Calculated properties

Compound  Symmetry  Case  Method  Remark  Result
monoclinic ZrO$_2$  #14  vacant oxygen site paired with magnesium replacing zirconium, charge +1, spin 1/2, on the O site with 3 Zr at a mean 2.09 Å, about C1 symmetry, nucleus: O with 3 Zr at 2.05 to 2.20 Å, 2.6 Å from the atom with the most spin  HSE  this charge is never the stable one; the sign means little, as η is near 1  quadrupole coupling eQVzz/h of ¹⁷O -1.38 MHz; field-gradient asymmetry η 0.95
monoclinic HfO2  P21/c  In on Hf's site next to N on O's site, charge +1, spin 1/2, on the O site with 3 Hf at a mean 2.08 Å, about C1 symmetry, nucleus: O with 3 Hf at 2.05 to 2.11 Å, 2.7 Å from the atom with the most spin  r²SCAN on HSE06 geometries  -  quadrupole coupling eQVzz/h of ¹⁷O -0.82 MHz; net spin on the atom (in its Voronoi cell) 0.032 electrons
wurtzite ZnO  -  vacant oxygen site paired with sulfur replacing oxygen, charge +1, spin 1/2, about Cs symmetry, nucleus: O with 4 Zn at 1.93 to 2.00 Å, 1.93 Å from the atom with the most spin, mean of 2 alike  r²SCAN on HSE06 geometries  this charge is never the stable one  quadrupole coupling eQVzz/h of ¹⁷O -1.46 MHz; net spin on the atom (in its Voronoi cell) 0.027 electrons
alpha-Al2O3  R-3c  N on O's site next to Si on Al's site, charge -1, spin 1/2, about C1 symmetry, nucleus: O with 1 Si at 1.76 Å and 3 Al at 1.88 to 2.07 Å, 1.76 Å from the atom with the most spin, mean of 2 alike  PBEsol on HSE06 geometries  this charge is never the stable one; the sign means little, as η is near 1  quadrupole coupling eQVzz/h of ¹⁷O 2.51 MHz